Simulation summary

| crystal | system | theory | remark | integrated s spin density within the atom's PAW sphere [electrons] | n$_p$↑ − n$_p$↓ within the atomic PAW sphere [electrons] | d contribution to the atomic spin moment inside the PAW sphere [electrons] |
|---|---|---|---|---|---|---|
| a-InZnO (In:Zn = 1:3) | In atom (neighbours O at 2.06, 2.08, 2.10, 2.19 and 2.27 Å; nearest metal Zn at 3.07 Å; 4.53 Å from the defect) at interstitial H (charge 0; as H on metal; nearest metals Zn at 1.7 Å, Zn at 2.1 Å, Zn at 2.8 Å, Zn at 3.0 Å and Zn at 3.1 Å) | r2SCAN | a learned potential made the glass; the structure isn't a minimum in HSE06; this form is never the stable one in HSE06 | -0.001 | 0.000 | 0.001 |